Calculated properties

Formula	Symmetry	Method	Minimum direct band gap (evGW0) [eV]	observed
La4Zn3O4TeSe2S2	I-4m2	evGW0 from r2SCAN	3.04	-
ordered Sr0.5Ca0.5S	P4/mmm	evGW0 from r2SCAN	4.67	-
Mg2Hf3O8	P4332	evGW0 from r2SCAN	7.79	-
ordered CaSe0.5S0.5	P-6m2	evGW0 from r2SCAN	5.05	-
chalcopyrite ZnSiP2	-	evGW0 from r2SCAN	2.27	smallest direct gap = 3.03 eV (80 K, thermoreflection)
AlS	P63/mmc	evGW0 from r2SCAN	3.91	-
ordered In0.5Al0.5P	Pna21	evGW0 from r2SCAN	2.85	In0.5Al0.5P (alloy, F-43m): smallest direct gap = 2.61 eV (film, 6e+17 carriers per cm³, p-type cladding layer in laser structure, photoreflectance)
BaSrTeSe	R3m	evGW0 from r2SCAN	3.88	-
Li6CdGe3Te2Se4S4	C2	evGW0 from r2SCAN	3.52	-
ordered CsIn0.5Ga0.5Te0.5S1.5	Cm	evGW0 from r2SCAN	4.27	-
2H-AlP	-	evGW0 from r2SCAN	3.69	AlP (zincblende, F-43m): smallest direct gap = 3.63 eV (at zone centre, extrapolated to 0 K)
ordered CsI0.1Cl0.9	P4/mmm	evGW0 from r2SCAN	6.71	-
LaHfTaO6	Pna21	evGW0 from r2SCAN	6.76	-
Zn2PCl	I-42d	evGW0 from r2SCAN	3.63	-
NaInS2	R-3m	evGW0 from r2SCAN	3.69	-
ZnAl2O4 spinel	Fd-3m	evGW0 from r2SCAN	7.61	-
LaBiO2S	I4mm	evGW0 from r2SCAN	3.17	-
Ga5O6N	P63mc	evGW0 from r2SCAN	4.90	-
Cs3ICl2	P4/mmm	evGW0 from r2SCAN	6.86	-
Ba2AlTaO6	Fm-3m	evGW0 from r2SCAN	5.99	-
Mg4RuBr4Cl6	C2/m	evGW0 from r2SCAN	3.83	-
As4S4	C2/c	evGW0 from r2SCAN	3.25	-
ScAlSe3	Pnma	evGW0 from r2SCAN	3.69	-
La4O4SeS2	Amm2	evGW0 from r2SCAN	4.04	-
ordered Ge0.75Si0.25	P3m1	evGW0 from r2SCAN	0.84	-
WSi2N4	P63/mmc	evGW0 from r2SCAN	3.21	-
zircon-type ScAsO4	I41/amd	evGW0 from r2SCAN	7.30	-
chalcopyrite LiInS2	I-42d	evGW0 from r2SCAN	4.08	LiInS2 (orthorhombic, Pna21): band gap = 3.57 eV
B2AsP	I-42d	evGW0 from r2SCAN	2.24	-
La2Zn2O2Te2Se	I-4m2	evGW0 from r2SCAN	3.44	-
AlSeBr7	Pc	evGW0 from r2SCAN	4.46	-
Zn3(BO3)2	R3c	evGW0 from r2SCAN	5.97	-